Simulation summary

According to r2SCAN, an O atom (bonded to 3 Ga; 3.94 Å from the defect) at an O vacancy (charge +2; the missing O was bonded to 3 Ga; nearest metals Ga at 2.0 Å, Ga at 2.1 Å, Ga at 2.7 Å, Ga at 2.7 Å and Zn at 3.2 Å) in amorphous Ga-Zn-O with Ga:Zn = 5:1 (remark: such values missed their lab check; a learned potential made the glass) has a C_Q(¹⁷O) of 5.65 MHz and a η_Q of 0.42.